Task: estimate the r²SCAN on HSE06 geometries result for a Pb atom occupying a Hf lattice site in baddeleyite-type HfO₂ (charge -1, spin 1/2, about C1 symmetry, nucleus: O with 3 Hf at 2.12 to 2.21 Å and 1 Pb at 2.40 Å, 2.4 Å from the atom with the most spin) (remark: this charge is never the stable one).
Answer: ¹⁷O NQCC -0.74 MHz and N↑ − N↓ in the atom's Voronoi cell 0.067 electrons

Task: estimate the r²SCAN on HSE06 geometries result for a Se atom occupying an O lattice site in monoclinic ZrO₂ (charge -1, spin 1/2, on the O site with 3 Zr at a mean 2.09 Å, about C1 symmetry, nucleus: O with 4 Zr at 2.15 to 2.27 Å, 2.27 Å from the atom with the most spin).
Answer: ¹⁷O NQCC -0.80 MHz and N↑ − N↓ in the atom's Voronoi cell 0.022 electrons

Q: What does r²SCAN on HSE06 geometries give for a Mg atom occupying an Al lattice site next to a F atom occupying an O lattice site in theta-Al₂O₃ (charge -1, spin 1/2, on the O site with 3 Al at a mean 1.83 Å and the Al site with 6 O at a mean 1.93 Å, about C1 symmetry, nucleus: O with 3 Al at 1.77 to 1.80 Å, 1.77 Å from the atom with the most spin) (remark: this charge is never the stable one)?
A: The ¹⁷O NQCC is 2.81 MHz and the N↑ − N↓ in the atom's Voronoi cell is 0.089 electrons.